First-principles data

With LDA, we obtain for LaMnTiSi2 (I-4m2) a K0 of 118 GPa.